Task: estimate the r2SCAN+rVV10 result for a Cl atom (bonded to C of the surface) of reacted BCl3 (split into BCl2 (on O) and CH3Cl (with CH3 from the slab, with no bond to the surface)) on low-cristobalite SiO$_{2}$(101) covered with OCH$_{3}$ at an areal density of 4.9 nm⁻² (areal coverage of 0.61 per square nanometer) (remark: other products may be lower).
Answer: Cl(adsorbate)-C(surface) bond distance 1.79 angstrom and height h above the top non-H atom of the adsorbate-free slab 0.7 angstrom